Within HSE06, a substitutional La impurity at the Mg site (site 2 of 2) in magnesium zinc oxide Mg$_{3}$Zn$_{4}$O$_{7}$ in Imm2, No. 44 (site fraction 1/6) (remark: doubtful: it includes the strain energy of another functional's geometry) is found to have a substitutional energy of 0.43 eV.

Within BLYP, a substitutional Sn impurity at the In site in Y$_{3}$Rh$_{3}$In$_{2}$ intermetallic in P6$_{3}$/mcm, No. 193 (site fraction 1/8) (remark: doubtful: it includes the strain energy of another functional's geometry) is found to have a substitutional energy of 0.12 eV.

Within LDA, Al substituting for In in hexagonal InGaO3 in P63/mmc (1 in 8) (remark: doubtful: it includes the strain energy of another functional's geometry) is found to have a substitutional energy of -3.09 eV.

A substitutional Ga atom in fcc Cu (site fraction 1/27) was studied in LDA (remark: doubtful: it includes the strain energy of another functional's geometry), where its substitutional energy equals -0.55 eV.

Within r2SCAN+rVV10, Mn substituting for Sc in ScAlO3 perovskite in Pnma (1 in 8) (remark: doubtful: the cell isn't fully relaxed) is found to have a substitutional energy of 5.28 eV.

Within BEEF-vdW, a substitutional W impurity at the Ta site in Ta$_{3}$Mn intermetallic in Pm$\bar{3}$n, No. 223 (site fraction 1/24) (remark: doubtful: it includes the strain energy of another functional's geometry) is found to have a substitutional energy of -0.03 eV.

Within PBEsol, a substitutional Ga impurity at the Ge site in titanium iridium germanide TiIrGe in P$\bar{6}$2c, No. 190 (site fraction 1/12) is found to have a substitutional energy of -0.05 eV.

A substitutional Cs impurity at the Ba site (site 2 of 2) in barium bismuth oxide Ba$_{2}$Bi$_{2}$O$_{7}$ in Imma, No. 74 (site fraction 1/8) was studied in r2SCAN, where its substitutional energy equals 5.34 eV.

A substitutional vanadium impurity at the Ta site in tantalum tungsten sulfide TaWS$_{4}$ in Pmmn, No. 59 (site fraction 1/4) was studied in SevenNet-l3i5 (machine-learned potential) (remark: doubtful: it includes the strain energy of another functional's geometry), where its substitutional energy equals 0.42 eV.

Within PET-OMat-S (machine-learned potential), a substitutional Ga impurity at the Mn site in manganese telluride MnTe$_{2}$ in P$\bar{3}$m1, No. 164 (site fraction 1/9) (remark: doubtful: it includes the strain energy of another functional's geometry) is found to have a substitutional energy of 0.39 eV.

A substitutional Te impurity at the As site in ordered BeSiP$_{1.5}$As$_{0.5}$ in C2, No. 5 (site fraction 1/6) was studied in AM05 (remark: doubtful: it includes the strain energy of another functional's geometry), where its substitutional energy equals 1.27 eV.

Within HSE06, a substitutional As impurity at the Co site (12-fold site) in Co$_{2}$Al$_{5}$ intermetallic in P6$_{3}$/mmc, No. 194 (site fraction 1/8) (remark: doubtful: it includes the strain energy of another functional's geometry) is found to have a substitutional energy of 2.67 eV.

A substitutional Br impurity at the O site (site 2 of 4) in α-Cu$_{3}$V$_{2}$O$_{8}$ in P$\bar{1}$, No. 2 (site fraction 1/16) was studied in r2SCAN, where its substitutional energy equals 2.22 eV.

Within HSE06, a substitutional vanadium impurity at the Nb site (16-fold site) in Be$_{3}$Nb intermetallic in R$\bar{3}$m, No. 166 (site fraction 1/12) (remark: doubtful: it includes the strain energy of another functional's geometry) is found to have a substitutional energy of 0.14 eV.

A substitutional Sn impurity at the Bi site in Pt$_{9}$In$_{2}$Bi intermetallic in P4/mmm, No. 123 (site fraction 1/4) was studied in PBEsol, where its substitutional energy equals -1.47 eV.

Within SG4, a substitutional Ag impurity at the Au site in A15 Ta$_{3}$Au (site fraction 1/8) (remark: doubtful: it includes the strain energy of another functional's geometry) is found to have a substitutional energy of 1.18 eV.